Calculated properties

Sr8RuIr3 [No. 221], +2% [111] uniaxial strain, lateral dimensions fixed | HISS | density of states within about 0.4 eV of the Fermi energy: 0.596 states/eV per atom | strain energy per atom: 1.673 meV/atom | uniaxial normal stress (compression negative): 0.870 GPa
CoNiIn2 [No. 123] | HSE06 (remark: doubtful: the cell isn't fully relaxed) | atomic volume: 15.8 A^3/atom
MnRh2Al3 [P4/mmm] | r2SCAN | lattice parameter a: 2.924 Å | c-axis lattice parameter: 9.373 Å | density: 7.081 g/cm3 | mean NN distance: 2.581 Å | minimum distance from Mn to its nearest neighbors: 2.631 Å | largest Mn–ligand distance in the first coordination shell: 2.631 Å
YIr2B2 [Fddd] | PBEsol | density of states within about 0.2 eV of the Fermi energy: 0.469 states/eV per atom